Computed values

compound	case	functional	remark	O 1s CLS relative to O coordinated to 2 H in an isolated H2O molecule [eV]
hydroxylated m-HfO2(-111) with terminal and bridging OH coverages of 2.3 and 2.3 nm⁻²	O atom (in C4H13N2OZr; bonded to H and Zr) of the adsorbed product of the step O-Zr(NMe2)3* + H2O → O-Zr(NMe2)2(OH)* + HNMe2 (earlier: Zr(NMe2)4 binds at O-H and loses NMe2 as HNMe2), adsorbed at an areal density of 0.76/nm²	HSE06 ΔSCF on r2SCAN+rVV10 geometries	not checked against measurements; the product may have lower forms	-3.29